1. KInH4 (No. 88): HSE calculated band gap 5.21 eV
2. K4H2Cl (No. 166): r2SCAN+rVV10, from the optical spectrum ωp,intra 1.81 eV
3. Li3AgH2 (No. 164): vdW-DF3-opt2 net spin moment 0.00 Bohr magnetons per atom
4. Cs2PdC2 (No. 164), temperature: 300: PET-OMAD, anharmonic (SCPH) (on a structure that the potential relaxed and DFT didn't) static ω_min in the supercell (SCPH, ML potential, T = 300 K) 15 cm^-1, static ω of the softest cell-doubling phonon (T = 300 K, SCPH, ML potential) 21 cm^-1, static SCPH frequency of the lowest zone-center optical mode (when polar) at 300 K using an MLIP 25 cm^-1, anharmonicity measure σ^A at 300 K (SCPH, MLIP) 0.29, F_vib(300 K, SCPH, MLIP) -20.6 meV per atom, minimum T with no imaginary phonon modes (SCPH + MLIP) 0.0 K
5. KLaSe3 (No. 59): r2SCAN+rVV10 V/N 29.8 Å³ per atom
6. ScGaAl3 (No. 65): r²SCAN density 3.86 g/cm3, crystal binding energy relative to isolated atoms 3.89 eV atom⁻¹, N(EF) 0.286 per eV per atom
7. CsMoO2(AsO4) (Fddd): HSE calculated smallest direct gap 4.18 eV
8. RbBaCuZrO4 (P4/nmm): r²SCAN net spin moment 0.00 Bohr magnetons per atom